{"formula": "amorphous Al₂O₃ capped with amorphous HfO₂", "case": "Hf atom (bonded to 6 O at 2.08 to 2.76 Å and 1 Al at 3.09 Å; 2.1 Å from the defect's centre; 0.4 Å into the amorphous HfO2 from the interface) at an O vacancy (charge -2; 0.5 Å into the amorphous Al2O3 from the interface) in a stack", "xc": "HSE06 ΔSCF", "remark": "atoms' shifts narrowly missed their lab check; one small model of the interface; the frozen core made Hf's shifts 21% too large in test molecules", "Hf 4f core-level shift relative to the same atom in the defect-free structure [eV]": -2.11}